DFT results

Task: estimate the r²SCAN result for oP10-B4Cr.
Answer: resistivity ρa at T = 300 K 11 uOhm cm, ρb(300 K) 13 uOhm cm and ρc(300 K) 48 uOhm cm